Computed values

formula, symmetry, case, method, result
ordered Mg0.75Hg0.25Te, "P-43m, cubic", "+3% uniaxial strain along [001], other dimensions held", DFT-PBEsol, calculated smallest direct gap 1.067 eV
MgZn3Se2Te2, "P3m1, trigonal", -2.4% biaxial strain in the (0001) plane, hybrid DFT (HSE06), "calculated smallest direct gap 1.592 eV; strain energy 9.775 meV atom⁻¹; average in-plane normal stress (+ tensile, − compressive) -2.495 GPa"
InAl2NP2, "Imm2, orthorhombic", -, LAK, calculated smallest direct gap 1.752 eV
Al4TiSnO10, Amm2, -, DFT (r2SCAN), calculated smallest direct gap 3.848 eV
PbMgO2, "Pnma, orthorhombic", at 8 GPa, hybrid DFT (HSE06), calculated smallest direct gap 2.854 eV
HRhS2, Pmn21, -2% biaxial strain in the (010) plane, DD-RSH-CAM, calculated smallest direct gap 1.793 eV
Pb2CdSnTe4, "R3m, rhombohedral", -, PBE0+SOC, calculated smallest direct gap 0.866 eV
NaB2NbO6, "R-3, rhombohedral", -, GW (G₀W₀@HSE06), calculated smallest direct gap 6.231 eV